DFT-PBEsol gives CsNaSe [P-6m2] (remark: without LO-TO splitting) a top optical phonon of 206 cm⁻¹.
SevenNet-l3i5 (machine-learned potential) gives AgCuIn2S4 [I-42m] (remark: without LO-TO splitting) a top optical phonon of 293 cm⁻¹.
hybrid DFT (HSE06) gives LaGeN2F [Cmcm] (-0.8% axial strain in the [100] direction) (remark: without LO-TO splitting) a top optical phonon of 994 cm⁻¹.
PET-OMat-S (machine-learned potential) predicts that BaLi3 [Pmmm] (remark: without LO-TO splitting) has a top optical phonon of 288 cm⁻¹.
PET-OMAD-S (machine-learned potential) gives RbLiGa2S4 [I-4] (biaxial ε_∥ = +1%, (100) plane) (remark: without LO-TO splitting) a top optical phonon of 355 cm⁻¹.
DFT (r2SCAN) predicts that CsKLi2O2 [Cm] (remark: without LO-TO splitting) has a top optical phonon of 672 cm⁻¹.
PET-OMat-S (machine-learned potential) predicts that PtRhCu2 [Cmmm] (remark: without LO-TO splitting) has a top optical phonon of 244 cm⁻¹.
rVV10 gives Sc3BiSeTe5 [Cm] (biaxial ε_∥ = -2%, (100) plane) (remark: without LO-TO splitting) a top optical phonon of 251 cm⁻¹.
DFT (r2SCAN) gives AgAu2TeSe3I [Cm] (remark: without LO-TO splitting) a top optical phonon of 220 cm⁻¹.
DFT (r2SCAN) predicts that KScGeBr3Cl3 [P1] (remark: without LO-TO splitting) has a top optical phonon of 298 cm⁻¹.
DFT (r2SCAN) gives Ta2Al3Pb [Fmmm] (remark: without LO-TO splitting) a top optical phonon of 360 cm⁻¹.
DFT (LDA) gives Ta2Pb [I4/mmm] (remark: without LO-TO splitting) a top optical phonon of 166 cm⁻¹.